| Formula | Symmetry | Theory | Energy of formation [eV per atom] |
|---|---|---|---|
| NiMgSi | No. 62 | MACE-MPA-0 (machine-learned potential) | -0.44 |
| Zr2HfCN2 | No. 139 | PET-OMAD-S (machine-learned potential) | -1.69 |